First-principles data

compound, system, functional, remark, energy of the heaped or upright form less the flat-lying form [eV]
2-atom Sb cluster on the Ti(0001) surface, prior to any reaction with the substrate, RPBE, the same calculation in r2SCAN+rVV10 missed its lab check; the slab's magnetism may be an artefact, 3.23
5-atom ruthenium cluster supported on the bare (10-10) surface of wurtzite ZnO, prior to any reaction with the substrate, rev-vdW-DF2, the same calculation in r2SCAN+rVV10 missed its lab check; the flat form isn't level, -0.15
Cu_3 on single-layer MoSe2, prior to any reaction with the substrate, rev-vdW-DF2, the same calculation in r2SCAN+rVV10 missed its lab check, -0.26
"a 4-atom Pt cluster on TiN(111), with a full layer of NH in the places of the next N", unreacted with the surface, RPBE, the same calculation in r2SCAN+rVV10 missed its lab check; rests on an intact structure that is metastable against reacting with the surface; an idealized termination, 0.19
3-atom cluster of antimony on an α-cristobalite SiO2(101) slab terminated with 4.9 single silanols nm⁻², prior to any reaction with the substrate, r²SCAN+rVV10, this method missed its lab check; the flat form isn't level, 0.10
Au_3 on clean Si(100)-p(2×2) with buckled dimers, prior to any reaction with the substrate, rev-vdW-DF2, the same calculation in r2SCAN+rVV10 missed its lab check; may include a change of the surface itself; rests on an intact structure that is metastable against reacting with the surface, 1.05
Bi_4/α-Al2O3(0001) (clean surface), prior to any reaction with the substrate, HSE06+D3(BJ)//r²SCAN+rVV10, the same calculation in r2SCAN+rVV10 missed its lab check; the flat form isn't level, -0.33
a 4-atom Mo cluster on β-Si3N4(10-10) with 4.5 NH2 and 4.5 NH per nm², unreacted with the surface, DFT-PBEsol, the same calculation in r2SCAN+rVV10 missed its lab check; may include a change of the surface itself; rests on an intact structure that is metastable against reacting with the surface, -0.53
2-atom Ir cluster on a free-standing MoS2 monolayer with 1/16 of the top-layer S atoms removed, prior to any reaction with the substrate, r²SCAN+rVV10, this method missed its lab check; only one of the forms has an atom in the vacancy, 3.04
Cu_3/graphene, prior to any reaction with the substrate, rev-vdW-DF2, the same calculation in r2SCAN+rVV10 missed its lab check, -0.60
"a 4-atom Al cluster on θ-TaN(0001), with a full layer of NH in the places of the next N", unreacted with the surface, r²SCAN+rVV10, this method missed its lab check; rests on an intact structure that is metastable against reacting with the surface; the program warned about an electronic state; the slab's magnetism may be an artefact; an idealized termination, -1.24
Ag4 cluster adsorbed on clean TaC(100), prior to any reaction with the substrate, DFT-PBEsol, the same calculation in r2SCAN+rVV10 missed its lab check, 0.42
5-atom Pt cluster on the Ag(111) surface, prior to any reaction with the substrate, RPBE, "the same calculation in r2SCAN+rVV10 missed its lab check; a larger cell may hold a lower, longer shape; rests on an intact structure that is metastable against reacting with the surface", 0.78
W5 cluster adsorbed on clean AlN(10-10), prior to any reaction with the substrate, r²SCAN+rVV10, "this method missed its lab check; a larger cell may hold a lower, longer shape", 0.54
a 3-atom Ru cluster on monolayer h-BN, unreacted with the surface, r²SCAN+rVV10, this method missed its lab check, -0.44
Bi_3 on clean monoclinic HfO2(-111), prior to any reaction with the substrate, rev-vdW-DF2, "the same calculation in r2SCAN+rVV10 missed its lab check; the heaped form may be barely stable, or a saddle", 1.22